HISS run on ScNbMoGa (P4mm), +1% biaxial strain in (110), no Poisson relaxation finished: density of electronic states g(E) within roughly 0.2 eV on either side of the Fermi level = 0.439 states/eV per atom, ⟨vF⟩ = 4.427 10⁵ m/s, ΔE vs. the undeformed cell = 2.835 meV atom⁻¹, average of the two in-plane principal stresses (tension taken as positive) = 2.639 GPa
AM05 run on Sc3RhIn3Si2 (P-62m) (remark: doubtful) finished: density of electronic states g(E) within roughly 0.2 eV on either side of the Fermi level = 0.327 states/eV per atom